crystal; space group; case; theory; remark; result
Mg6S2Se3Te; P3m1; Cl substituting for S (site 1 of 2), 1 in 6; HSE06; -; "computed widest gap near the Fermi level 1.653 eV; computed gap between filled and empty levels 0.000 eV"
AuAg2; P-3m1; -; PBE; -; volume 17.8 Å³ per atom
Ta2NbN3; Imm2; (010) facet, 4.5 Å slab; r²SCAN; doubtful: it includes the strain energy of another functional's geometry; surface energy 3.39 J/m²
Ga2AlSb3; I-4m2; -; r²SCAN; -; volume 29.1 Å³ per atom